Calculated properties

Formula & Space group & System & Theory & Remark & Result \\
\hline
wurtzite CdS (P63mc) with I on 2.78% of the S sites (5.5×10²⁰ cm⁻³) & - & periodic array of neutral dopants, at the undoped r2SCAN+rVV10 lattice, no spin-orbit coupling & r²SCAN & not checked against measurements & free-electron density normalized to the dopant density (n/N$_{dop}$) 1 \\
β-Si$_{3}$N$_{4}$ & - & N-site S (S$_{N}$), isotropic average, 1 × 10²⁰ cm⁻³ defects of charge -1 at the N(2c) site on the C$_{3}$ axis, excluding scattering by free carriers & HSE06 (partly with r2SCAN force constants) + T-matrix and Boltzmann transport & the same calculation in r2SCAN missed its lab check on dopants that give free carriers; the defect's scattering is probably a little low; this method makes the pure crystal's conductivity far too high & defect-induced thermal resistivity at 300 K 4.9 m K/kW \\
initially bare GaAs(110) surface at HCl coverage of 8.9 nm⁻² & - & A = 1.35 nm² per surface cell & r2SCAN+rVV10 & a rebuilt layer, which a real surface needn't reach & Q$_{Bader}$ (mean) of added H bound to 1 As -0.16 e; mean bonded H-As interatomic distance, added H attached to 1 As 1.498 Å \\
m-ZrO$_{2}$ & - & O-site N next to Zr-site Ti (N$_{O}$–Ti$_{Zr}$), charge +2, spin 1/2, on the O site with 3 Zr at a mean 2.09 Å, about C1 symmetry, nucleus: O with 3 Zr at 2.05 to 2.14 Å, 2.83 Å from the atom with the most spin & HSE06 & - & a$_{iso}$(¹⁷O) -5.02 MHz; anisotropic ¹⁷O hyperfine coupling constant b (A∥ = a + 2b) -2.72 MHz; nuclear quadrupole coupling constant of ¹⁷O -0.83 MHz; electric field gradient asymmetry parameter 0.35; atomic spin population (Voronoi partitioning) 0.015 electrons; integrated s spin density inside the atomic PAW sphere 0.001 electrons \\
ZrN & Fm$\bar{3}$m, no. 225 & relaxed [100] tensile loading at a fixed hydrostatic pressure of 8 GPa, with the pressurized crystal as the stress and strain reference & r²SCAN & - & minimum acoustic wave modulus ρv_min² (7.5% strain in tension) 96.3 GPa \\
the reaction Ru(CH2CHCHCH2)(PhEt)* → Ru(PhEt)* + CH2CHCHCH2* on Ru(10-15) precovered with 1.2 PhEt per nm² & - & 1.69 nm² cell, PhEt: ethylbenzene & harmonic transition-state theory on RPBE//rev-vdW-DF2 & an adsorbate's ring lies on the surface, and has nearly left its metal; the barrier may be too high, as the path starts above the reactants' lowest state; the saddle has no imaginary mode on a rigid slab; may be too fast, as any rise to the separated fragments isn't counted & base-10 logarithm of the forward reaction rate constant in s⁻¹ at 200 °C 8.8; base-10 logarithm of the forward reaction rate constant in s⁻¹ at 300 °C 9.6; base-10 logarithm of the forward reaction rate constant in s⁻¹ at 400 °C 10.2 \\
pristine tungsten (110) substrate & - & C atom (bonded to 2 H and 2 C; C-C 1.51 to 1.52 Å) of intact adsorbed BuSH, adsorbed at a surface density of 0.88 × 10¹⁴ per cm² & RPBE ΔSCF on r2SCAN+rVV10 geometries & its lab check passed, but had no case like this; at best metastable, as a reacted form is lower & C 1s binding energy (referenced to the Fermi level, calibrated to one measured line) 284.93 eV \\
wurtzite-type Al$_{0.86}$B$_{0.14}$N(0001) layer contacted on both sides by grounded WSi$_{2}$(110) electrodes & - & 8 cation planes thick, ordered alloy with zigzag chains of the rarer cation, tetragonal WSi2 strained to fit the film, single domain & RPBE on r2SCAN+rVV10 geometries & the same calculation in r2SCAN+rVV10 missed its lab check; an interface reacted; includes any change in the interface's bonding & switching-induced shift of the electron injection barrier (P away from minus toward the electrode) 0.45 eV \\
AlN & - & Al-site Mg next to Al-site Zr (Mg$_{Al}$–Zr$_{Al}$), charge +1, spin 1/2, about Cs symmetry, nucleus: N with 4 Al at 1.89 Å, 2.9 Å from the atom with the most spin & PBEsol on HSE06 geometries & - & isotropic ¹⁴N hfcc 1.31 MHz; axial part b of the ¹⁴N hyperfine interaction (A∥ = a$_{iso}$ + 2b) 3.15 MHz; ¹⁴N nuclear quadrupole coupling constant 0.36 MHz; atomic spin population (Voronoi partitioning) 0.060 electrons \\
TiN(111), with a full layer of NH in the places of the next N & - & surface N atom (bonded to H and 3 Ti, and to Mg of the adsorbate; 0.1 Å above the adsorbate-free surface's top heavy atom; one of 2 alike) beside the adsorbed product of the step N-H* + MgCp2 → N-Mg(C5H5)* + CpH, coverage 1.08 per nm² & r2SCAN ΔSCF on r2SCAN+rVV10 geometries & its lab check passed, but had no case like this; an idealized termination; the product may have lower forms & N 1s binding energy (referenced to the Fermi level, calibrated to one measured line) 396.89 eV; N 1s binding energy shift relative to the substrate peak -0.33 eV; initial-state component of the N 1s binding energy shift with respect to the substrate line -0.92 eV; relaxation contribution to the N 1s chemical shift with respect to the substrate peak 0.59 eV \\
wet chemical oxidation of the Si-Si bond of SiH(SiH$_{3}$)(OH)-SiH$_{3}$ (Si cluster model) with aqueous H$_{2}$SO$_{5}$ & - & 3 extra waters included explicitly, relative to the preassociated etchant at 1 M, multistep oxidation path & LC-ωPBE-D3(BJ)/SMD//B3LYP-D4 & this method missed its lab check & overall free-energy barrier ΔG‡ (25 °C, largest climb from the reactants or any earlier minimum) 110.3 kJ mol⁻¹; log10 of the Eyring rate constant per bond (s⁻¹) at 25 °C and 1 M preassociated etchant -6.5 \\
zinc-blende ZnS & F-43m & interstitial Ti & DD-RSH-CAM & - & nearest-neighbour Ti–S distance, charge state +4 2.24 Å; nearest-neighbour Ti–S distance, charge state +3 2.31 Å; nearest-neighbour Ti–S distance, charge state +2 2.60 Å; nearest-neighbour Ti–Zn distance, charge state +1 2.58 Å \\
gaseous Mn(CF3)(CO)5 & - & name: pentacarbonyl(trifluoromethyl)manganese & ωB97M-V without VV10//ωB97X-D3(BJ) & - & permanent dipole moment 3.74 D \\
the aqueous cleavage of the Ge-Se bond of GeH2(OH)-SeGeH3 (a cluster model of GeSe) by HCl & - & 3 further explicit waters, etchant at 1 mol/L, its parts already together, an alternative to the lowest path found, direct path with no adduct & PBE0-D3(BJ)/SMD//B3LYP-D4 & this method missed its lab check; the vibrations don't confirm a saddle & overall free-energy barrier ΔG‡ (25 °C, largest climb from the reactants or any earlier minimum) 56.2 kJ mol⁻¹ \\
amorphous gallium zinc oxide with an atomic Ga:Zn ratio of 5:1 & - & O atom (bonded to 3 Ga; to 4 Ga without the defect; 3.02 Å from the defect) at an O vacancy (charge 0; the missing O was bonded to 3 Ga and 1 Zn; nearest metals Ga at 1.4 Å, Ga at 1.8 Å, Zn at 2.6 Å, Ga at 2.8 Å and Ga at 3.5 Å) & r²SCAN & such values missed their lab check; a learned potential made the glass; includes a lasting rearrangement of the glass & ¹⁷O C_Q 5.79 MHz; quadrupolar asymmetry parameter η$_{Q}$ 0.23 \\
polar orthorhombic (Pca21) Hf0.5Zr0.5O2 with N on 3.12% of the anion sites and compensating vacancies on 1.56% of the O sites & - & (001) film at -2% biaxial strain, one quasi-random Hf16Zr16O61N2 cell, lowest unconstrained path found for polarization reversal in 32 formula units & r2SCAN+rVV10 & - & volume per cation site at the transition state 32.75 Å³; calculated electronic band gap (at the transition state) 3.47 eV \\
Pb$_{2}$ZrTiO$_{6}$ & R3m, no. 160 & Zr-site Ag (Ag$_{Zr}$) & DD-RSH-CAM & less sure for a partly filled d or f shell; a charge may not be stable & (4+/3+) charge transition level above the VBM 0.25 eV; (4+/3+) charge transition level below the CBM 4.16 eV \\
dissociation of adsorbed SiH$_{2}$Cl$_{2}$ into adsorbed SiH$_{2}$Cl and Cl on Co/Si-terminated CoSi(100) at a preadsorbed Si coverage of 13.7 nm⁻² & - & lateral cell area: 1.17 nm² & rev-vdW-DF2 & not checked against measurements & energy of reaction with all species adsorbed separately -1.03 eV \\
amorphous gallium zinc oxide with an atomic Ga:Zn ratio of 1:5 & - & Zn atom (bonded to 4 O at 1.90 to 2.03 Å), pristine, quenched model 5 & HSE06 on r2SCAN geometries & such values missed their lab check; a learned potential made the glass; the sign means little, as η is near 1 & ⁶⁷Zn quadrupolar coupling constant C_Q -18.1 MHz \\
vapor-phase ligand-exchange reaction of Ti(N(CH$_{3}$)$_{2}$)4 with BCl$_{3}$ to Ti(N(CH$_{3}$)$_{2}$)3Cl + BCl$_{2}$N(CH$_{3}$)$_{2}$ & - & - & ωB97X-D3(BJ) & - & new Ti–Cl bond length in the first product 2.28 Å; first-product Mayer bond order for the newly created Ti–Cl bond 0.99; Hirshfeld charge of Ti in the first product 0.45 e; length of the new boron–nitrogen bond in the second reaction product 1.39 Å; Mayer bond order (MBO) of the newly formed B–N bond in the second product 1.48; Hirshfeld charge on B in the second product 0.16 e \\
anatase TiO$_{2}$(101) fluorinated to 5.2 terminal and 5.2 bridging F per nm² & - & O atom (bonded to C, and to Ti of the surface) of intact adsorbed acetylacetone (enol), adsorbed at a surface density of 0.86 × 10¹⁴ per cm² & r2SCAN on r2SCAN+rVV10 geometries & a bond of the surface opens & ground-state partial charge on O from Bader analysis -1.15 e; O Bader charge (core-hole state, incl. hole charge) -0.72 e; Bader electron gain ΔN of the adsorbate in response to core ionization (overestimates the transferred charge) 0.22 \\
amorphous In-Ga oxide (In:Ga = 2:1) & - & Ga atom (bonded to 4 O; to 5 O without the defect; 2.29 Å from the defect) at an O vacancy (charge 0; the missing O was bonded to 3 In and 1 Ga; nearest metals In at 2.0 Å, In at 2.1 Å, In at 2.1 Å, Ga at 2.3 Å and Ga at 4.0 Å) & r²SCAN & not checked against measurements; a learned potential made the glass; it may ionize in a larger cell; with the core hole its sign may differ & initial-state Ga 1s binding energy relative to the average for gallium in the defect-free film 0.07 eV; initial-state ΔBE(Ga 1s) vs. the same atom without the defect -0.01 eV \\
SiGe (space group F-43m) doped with 7.3×10²⁰ cm⁻³ O occupying 3.12% of the Ge sublattice & - & ordered alloy, periodic array of neutral dopants, at the undoped r2SCAN lattice, site symmetry mm2, no spin-orbit coupling & r²SCAN & not checked against measurements & L-valley energy relative to the conduction band minimum in the undoped host 0.421 eV; L-valley energy shift with respect to the CB edge due to doping 0.085 eV \\
a shorted capacitor of polar (Pca21) Hf0.5Zr0.5O2 (001) between Ti-ended TiN(111) electrodes & - & 8 cation planes thick, ordered alloy, rock-salt TiN strained to fit the film, abrupt single-domain model, polarization counted from cubic fluorite, with 1/6 O added for each outermost cation at its top interface, polarized away from the top interface & PBEsol on r2SCAN+rVV10 geometries & the same calculation in HSE06 missed its lab check; the film became distorted at an interface & Φ$_{n}$ (P pointing away from the interface) 0.74 eV; φ$_{Bn}$ at the interface where P points from the film into the electrode 0.33 eV \\
ZrSi2 & Cmcm & V on Zr's site & r²SCAN & - & net Bader charge of vanadium 0.99 e; V magnetic moment 0.93 μ_B; relaxation volume ΔV$_{rel}$ -9.0 Å³; d$_{min}$(V-Si) 2.66 Å \\
4H-SiC & - & Si-site Be next to C-site Cl (Be$_{Si}$–Cl$_{C}$), C at the h site, Si at the k site, total moment 0 μB for q = +1 and 1 μB for q = 0, metastable geometry for q = +1 & HISS & such values missed their lab check & ΔE$_{rel}$ at q = +1, initial geometry q = 0 0.81 eV; dimensionless Huang–Rhys coupling constant S for the defect relaxing in charge state +1 from its charge 0 geometry 14; ħΩ (charge +1, +1/0 configuration coordinate) 53 meV; ΔE$_{rel}$ at q = 0, initial geometry q = +1 0.56 eV; dimensionless Huang–Rhys coupling constant S for the defect relaxing in charge state 0 from its charge +1 geometry 10; ħΩ (charge 0, +1/0 configuration coordinate) 50 meV \\
InGaZnO4 & P2/m & N on O's site next to a vacancy of In, Ga and Zn ordered in rows, charge +1, spin 1/2, on the In site with 6 O at a mean 2.19 Å and the O site with 1 Ga and 3 In at a mean 2.15 Å, about C1 symmetry, nucleus: N with 2 O at 1.37 to 1.38 Å, part of the defect and with the most spin & HSE06 & - & ¹⁴N HFC principal value A$_{ii}$ (lowest in magnitude) 0.29 MHz; ¹⁴N principal hyperfine coupling constant (middle by magnitude) 2.50 MHz; largest-magnitude principal value of the ¹⁴N hyperfine tensor 132 MHz; core-polarization contribution to the ¹⁴N isotropic hyperfine coupling constant -42.5 MHz \\
reaction Ti(N(CH3)2)2Cl2* → Ti(N(CH3)2)Cl2* + N(CH3)2* on Si-terminated C54-TiSi2(111) precovered with 8.8 Si per nm² & - & lateral cell area: 1.36 nm² & r2SCAN+rVV10//rev-vdW-DF2 & the same calculation in rev-vdW-DF2 missed its lab check on clean surfaces' barriers; DFT didn't follow the whole path & E$_{TS}$ − E$_{IS}$, with the adsorbed reactant as initial state 0.23 eV; E$_{TS}$ relative to the gas-phase reactant -0.77 eV \\
monoclinic HfO$_{2}$ & P2$_{1}$/c, no. 14 & O-site N next to a vacant O site (N$_{O}$–Va$_{O}$), on O bonded to 4 Hf at 2.20 Å on average and O bonded to 3 Hf at 2.08 Å on average, magnetization 1 μB per cell at charge +2 and 0 μB per cell at charge +1, not the lowest-energy form at charge +2 & r²SCAN & one charge is never the lowest (negative U); the host also self-traps holes; such energies were too low in their lab check & vertical photoionization energy for hole emission from charge state +2 1.32 eV \\
AlH$_{3}$Cl on Al/Ru-terminated RuAl(110) & - & - & r2SCAN+rVV10//rev-vdW-DF2 & the same calculation in rev-vdW-DF2 missed its lab check; the slab's lower magnetic state isn't used & formation energy, ΔE$_{form}$, using solid Al, HCl gas and H$_{2}$ gas as references -4.11 eV \\
Ti$_{2}$N & P4$_{2}$/mnm, no. 136 & anti-rutile-type structure, in shear on (010) along [001], other stresses relaxed & RPBE & - & true shear stress at a shear strain of 18.4% 19.3 GPa; true shear stress at a shear strain of 19.2% 18.2 GPa; true shear stress at a shear strain of 21% 17.9 GPa \\
amorphous Ga-Zn oxide (Ga:Zn = 1:2) & - & O atom (bonded to 2 Ga and 1 Zn at 1.80 to 2.07 Å), defect-free, quenched sample 3 & HSE06 on r2SCAN geometries & such values missed their lab check; a learned potential made the glass & ¹⁷O C_Q 4.95 MHz \\